Simulation summary

W3.75V1.25Si3 in I4/mcm, No. 140, random alloy | r2SCAN | ΔHf: -0.31 eV per atom
chalcopyrite zinc germanium arsenide, As monovacancy (VAs) | r2SCAN with HSE06 band edges (remark: further charges may be stable) | (0/-) charge transition level above the VBM: 0.26 eV | (0/-) charge transition level below the CBM: 0.77 eV
HZO (HfZrO4) in P-1, No. 2, F incorporated on the O sublattice (FO), most favourable growth environment for this defect, position 2i, (x, y, z) = (0.43, 0.17, 0.34) | r2SCAN with HSE06 band edges (remark: further charges may be stable) | ΔHf (EF = E_VBM + Eg/2): -1.56 eV
strontium nickel platinum oxide (Sr3NiPtO6) in R-3c, No. 167, (10-11)-oriented surface, top layer O, then SrNi, from the bulk band edges | r2SCAN+U | EA: 1.36 eV
Y2TiVO6 in P21/c, (111) surface, ending in 3 O over O | r2SCAN+U | half the trace of the surface stress tensor (tensile positive): 1.0 N/m
silver trifluoromethanesulfonate (AgCSO3F3) in R-3, No. 148, (0001)-oriented surface, top layer 3 F, then C | r2SCAN+rVV10 | out-of-plane displacement of outer fluorine atoms (positive away from the slab centre): 0.01 Å
hafnium aluminum carbide (Hf3Al3C5) in P63/mmc, No. 194, dilute O incorporated on the C sublattice (OC) | r2SCAN | enthalpy of solution at saturation: 1.81 eV | volume change: -0.8 Å³ per solute atom
ilmenite-type LiNbO3 in R-3, Li vacancy, in the growth that favours it most | r2SCAN with HSE06 band edges | ΔHf (EF = E_VBM + Eg/2): 1.18 eV